r2SCAN meta-GGA predicts that the substitutional Ti-S pair (both on Cu sites) in Cu [#225] (108-site supercell) (remark: not checked against measurements; only an order of magnitude, with no vibrational entropy) has a log10 of the equilibrium association constant K = [XY]/([X][Y]) in dilute solution at 100 °C (pair and free-solute concentrations per host atom) of 5.9 and a log10 of the equilibrium association constant K = [XY]/([X][Y]) in dilute solution at 400 °C (pair and free-solute concentrations per host atom) of 3.8.